compound & system & functional & remark & Bader charge of the reacting Ir atom at the transition state [e] & Bader charge of the reacting Mo atom at the transition state [e] & Bader charge of the reacting Cl atom at the transition state [e] \\
\hline
uncovered Ir(111) surface & reaction MoOCl4 → MoOCl3* + Cl* (dissociative adsorption), 1.02 nm² cell & r²SCAN+rVV10 & the saddle covers only a later part of the step & -0.23 & 1.90 & -0.44 \\